Computed values

Task: estimate the SevenNet-l3i5 (machine-learned potential) result for rutile HfO2.
Answer: c44 95.48 GPa and ν_H 0.303
In experiments on HfO2 (phase not stated), the Poisson's ratio is 0.25 (bulk value).

Q: What does AM05 give for tin-site gallium in BiSnRb (P63mc, #186) (substituted fraction x = 1/8)?
A: The calculated occupied-unoccupied gap is 0.000 eV.

Task: estimate the r2SCAN result for WTa5 (P4/mmm, #123).
Answer: unit-cell parameter a 3.268 Å, c 9.902 Å, crystallographic density D_x 17.09 g cm⁻³, nearest-neighbor distance averaged over all atoms 2.820 Å and shortest interatomic contact 2.795 Å

Q: What does HSE06 give for silicon-site germanium (4-fold site) in Pd4MgSr2Si3 (P-4m2, #115) (substituted fraction x = 1/12)?
A: The average DOS within approximately ±0.4 eV of the Fermi level is 0.418 states/eV per atom.